DFT-PBEsol run on YScIn2N4 [Pmm2] (remark: doubtful) finished: directional harmonic mean hole mass ⟨1/mh*⟩⁻¹ = 0.678 m_e
DFT-PBE run on NbTaTl6Se8 [P-43m] (remark: doubtful) finished: directional harmonic mean hole mass ⟨1/mh*⟩⁻¹ = 0.770 m_e
TPSS run on Al2AsSb [R3m] finished: directional harmonic mean hole mass ⟨1/mh*⟩⁻¹ = 0.211 m_e
DFT-r2SCAN run on In3AlCdMgS8 [R3m] (remark: doubtful) finished: directional harmonic mean hole mass ⟨1/mh*⟩⁻¹ = 0.837 m_e